Q: What does DFT (r2SCAN) give for LaMgPd4Sn2 (space group R-3m)?
A: The real permittivity ε′ at 633 nm is -5.7 and the optical dielectric constant (imaginary part, 633 nm) is 7.3.

Q: What does hybrid DFT (HSE06) give for CsSrNbO4 (space group P2_1/m, No. 11)?
A: The calculated band gap is 5.67 eV.

Q: What does DFT (r2SCAN) give for La4Ni (space group I4/m)?
A: The spectral width of the indefinite-permittivity range is 0.00 eV and the absorptive part ε2 of the interband dielectric function averaged from 800 to 2500 nm is 49.

Task: estimate the hybrid DFT (HSE06) result for NaBaGaSe3 (space group Pnma, No. 62).
Answer: calculated band gap 2.75 eV

Task: estimate the DFT (r2SCAN) result for KLi3GeO4 (space group P-1).
Answer: modulus of elasticity in shear 42.3 GPa, Young's modulus (Y) 105 GPa, transverse contraction ratio 0.24, volumetric mass density 3.19 g/cm3, bulk modulus of elasticity 67.6 GPa and universal anisotropy index A^U 0.19

Q: What does r2SCAN shifted to the HSE06 gap give for Rb2NaTcF6 (space group I4/mmm, No. 139)?
A: The calculated absorption threshold measured from the band-gap energy is 1.83 eV, the lowest photon energy with direct absorption coefficient α_dir ≥ 10 μm⁻¹ is 8.29 eV, the coefficient of direct absorption for 589 nm light is 0.00 per μm and the ideal PCE at 0.5 μm absorber thickness (direct transitions only) is 0.0 %.

Task: estimate the r2SCAN+U result for Sr2CrSbO6 (space group P2_1/c, No. 14).
Answer: per-atom electron population of the occupied Cr(3d) states 4.1, barycentre of the filled part of the Cr 3d band referenced to the valence band edge Ev -2.29 eV, per-atom electron population of the occupied Sb(5s) states 0.6, barycentre of the filled part of the Sb 5s band referenced to the valence band edge Ev -8.67 eV, per-atom electron population of the occupied Sb(5p) states 1.0 and barycentre of the filled part of the Sb 5p band referenced to the valence band edge Ev -5.48 eV

Q: What does r2SCAN+rVV10 give for As2TeSe6 (space group C2/m, No. 12)?
A: The C_abs/V of a small sphere in water (400–700 nm) is 5.3 μm²/μm³ and the C_abs/V of a small sphere in water (700–1350 nm) is 4.8 μm²/μm³.

Task: estimate the DFT (r2SCAN) result for YAgZn2 (space group Cmcm, No. 63).
Answer: N_4d(EF) of Y in states/(eV·Y atom) 1.41, N_4d(EF) of Ag in states/(eV·Ag atom) 0.053 and N_3d(EF) of Zn in states/(eV·Zn atom) 0.012

Task: estimate the DFT (r2SCAN) result for BaAuIn2Ga (space group I4mm, No. 107).
Answer: formation enthalpy -0.62 eV atom⁻¹

Q: What does DFT (r2SCAN) give for NaLi2RuH5 (space group Immm, No. 71)?
A: The electric field gradient (EFG) Vzz at sodium nuclei is 1.99 ×10²¹ V/m², the Na quadrupolar asymmetry parameter ηQ is 0.41, the magnitude of the Na quadrupole coupling constant is 4.99 MHz, the highest pure quadrupole resonance frequency of sodium is 2.57 MHz, the electric field gradient (EFG) Vzz at lithium nuclei is 0.075 ×10²¹ V/m² and the Li quadrupolar asymmetry parameter ηQ is 0.24.

Q: What does DFT (r2SCAN) give for Pd2Cu2Au3 (space group C2/m, No. 12)?
A: The formation enthalpy is -0.10 eV atom⁻¹.

Task: estimate the r2SCAN+U shifted to the HSE06 gap result for CaNi2O4 (space group I4_1/amd, No. 141).
Answer: refractive index at 589 nm (E ⊥ c) 2.70 and c-axis refractive index at 589 nm 2.42

Q: What does DFT (r2SCAN) give for VMn3Ga2C2 (space group P3m1, No. 156)?
A: The electronic density of states at the Fermi level N(EF) is 0.26 per eV per atom.

Q: What does DFT (r2SCAN) give for SrRh (space group Pnma, No. 62)?
A: The plasma frequency is 1.94 eV, the root mean square (RMS) electron velocity on the Fermi surface is 3.05 ×10⁵ m/s, the figure of merit ρ0λ is 42.0 ×10⁻¹⁶ Ω m², the lowest plasma frequency ωp is 1.15 eV, the max. plasma freq. is 2.76 eV and the figure of merit ρλ along the optimal transport axis is 20.4 ×10⁻¹⁶ Ω m².

Task: estimate the DFT (r2SCAN) result for NiCo3Cr8S16 (space group R3m, No. 160).
Answer: closest Ni–S contact distance 2.26 angstrom, closest Co–S contact distance 2.28 angstrom and closest Cr–S contact distance 2.39 angstrom

Q: What does r2SCAN+rVV10 give for RbTl2Sn2I7 (space group Imm2)?
A: The electric field gradient (EFG) Vzz at rubidium nuclei is -1.54 ×10²¹ V/m², the Rb quadrupolar asymmetry parameter ηQ is 0.44, the magnitude of the Rb quadrupole coupling constant is 4.96 MHz, the highest pure quadrupole resonance frequency of rubidium is 2.56 MHz, the electric field gradient (EFG) Vzz at thallium nuclei is 4.85 ×10²¹ V/m² and the Tl quadrupolar asymmetry parameter ηQ is 0.80.

Task: estimate the r2SCAN+rVV10 result for C14H4N4F6 (space group P-1, No. 2).
Answer: B/G 2.52, longitudinal sound velocity 3.33 km s⁻¹, transverse speed of sound 1.69 km s⁻¹, vm 1.90 km s⁻¹, TD 258 K and theoretical minimum κL 0.78 W/(m·K)

Q: What does DFT (r2SCAN) give for FeCoP (space group P-62m, No. 189)?
A: The real permittivity ε′ at 633 nm is -0.20 and the optical dielectric constant (imaginary part, 633 nm) is 27.

Q: What does DFT (r2SCAN) give for YSeF (space group P4/nmm)?
A: The formation enthalpy is -3.19 eV atom⁻¹.

Task: estimate the DFT (r2SCAN) result for BaIn4Ge2 (space group P4_2/mnm, No. 136).
Answer: N_5d(EF) of Ba in states/(eV·Ba atom) 0.31, N_5s(EF) of In in states/(eV·In atom) 0.12, N_5p(EF) of In in states/(eV·In atom) 0.21, N_4s(EF) of Ge in states/(eV·Ge atom) 0.092 and N_4p(EF) of Ge in states/(eV·Ge atom) 0.33

Q: What does DFT (r2SCAN) give for ScCoPdAl (space group F-43m, No. 216)?
A: The highest spin moment in any atom-centred sphere is 1.49 Bohr magnetons.

Q: What does DFT (r2SCAN) give for beta-LiSn (space group I41/amd)?
A: The maximum ρλ over the transport axes is 20.7 ×10⁻¹⁶ Ω m².

Q: What does DFT (r2SCAN) give for Sr2PdCu4Ga3 (space group P-4m2, No. 115)?
A: The electronic density of states at the Fermi level N(EF) is 0.43 per eV per atom.

Q: What does DFT (r2SCAN) give for AlTa7N8 (space group Fm-3m)?
A: The single-crystal elastic constant C11 is 722 GPa, the single-crystal elastic constant C12 is 146 GPa and the single-crystal elastic constant C44 is 69.9 GPa.

Task: estimate the hybrid DFT (HSE06) result for AgNiPdO4 (space group Imma, No. 74).
Answer: calculated minimum vertical gap between the valence and conduction bands 0.90 eV

Q: What does DFT (r2SCAN) give for Ca3AgAl3Si2 (space group P-62m, No. 189)?
A: The C_abs/V of a small sphere in water (400–700 nm) is 13 μm²/μm³ and the C_abs/V of a small sphere in water (700–1350 nm) is 3.5 μm²/μm³.

Q: What does DFT (r2SCAN) give for Ca2Ir2ZnGa3 (space group Cm, No. 8)?
A: The real permittivity ε′ at 633 nm is -9.9 and the optical dielectric constant (imaginary part, 633 nm) is 14.

Q: What does DFT (r2SCAN) give for Ti2CoGa3 (space group P6_3/mmc, No. 194)?
A: The ε2^inter(3 eV) is 14 and the ε2^inter(5 eV) is 12.

Task: estimate the DFT (r2SCAN) result for Y3Pd2CuAl3 (space group P-62m).
Answer: maximum ρλ over the transport axes 21.7 ×10⁻¹⁶ Ω m²

Task: estimate the r2SCAN+U result for ScW4O12 (space group C2/m, No. 12).
Answer: per-atom electron population of the occupied Sc(3d) states 1.1, Sc 3d-band center vs. EF (occupied states) -5.68 eV, per-atom electron population of the occupied W(5d) states 3.2, W 5d-band center vs. EF (occupied states) -6.16 eV, per-atom electron population of the occupied O(2p) states 4.9 and O 2p-band center vs. EF (occupied states) -5.45 eV

Q: What does DFT (r2SCAN) give for AgZrO(PO4) (space group C2/c, No. 15)?
A: The closest P–O contact distance is 1.54 angstrom, the closest Zr–O contact distance is 2.02 angstrom and the closest Ag–O contact distance is 2.20 angstrom.